Calculated properties

HgCd2S3 (space group Cmc21), small hole polaron
functional: r2SCAN+rVV10
remark: no self-trapped carrier was found
polaron stabilization energy: 0.00 eV

Y2OS2 (space group P21/c), oxygen interstitial (O_{i})
functional: DD-RSH-CAM
trap level Et − Ev (+2/0): 0.68 eV
trap depth Ec − Et (+2/0): 3.37 eV
trap level Et − Ev (0/-2): 2.25 eV
trap depth Ec − Et (0/-2): 1.80 eV

SrZrF6 (space group Cmme), substitutional thulium on the strontium site (Tm_{Sr})
functional: r2SCAN with HSE06 band edges
remark: further charges may be stable
300 K emission peak width (FWHM) for capture of a VBM hole by the 0 charge state: 0.82 eV

LaRhGe2 (space group Cmcm), (001)-oriented surface, LaRhGe2 termination above LaRhGe2
functional: DFT-r2SCAN
outward relaxation of surface La atoms relative to the slab center: -0.17 Å
outward relaxation of surface Rh atoms relative to the slab center: -0.04 Å

Si3N4, S migration by the interstitial mechanism, β-phase, charge 0
functional: CCSD(T) embedded in RPA+
remark: this method missed its lab check
[0 0 1] migration barrier: 0.76 eV

HoNiB4 (space group I4/mmm), (101)-oriented surface, NiB2 termination above Ho
functional: DFT-r2SCAN
work function: 3.35 eV

Mg5CdS6 (space group C2/m), substitutional nitrogen on the sulfur site (N_{S}), lattice site 8j, frac. coords. 0.24 0.17 0.25, grown under conditions where the defect forms most readily
functional: r2SCAN with HSE06 band edges
formation energy ΔEf with the Fermi level at the center of the bandgap: 2.14 eV

L21 YAg2In, (100)-oriented surface, half a plane of Ag termination above YIn
functional: DFT-r2SCAN
outward relaxation of surface Ag atoms relative to the slab center: -0.20 Å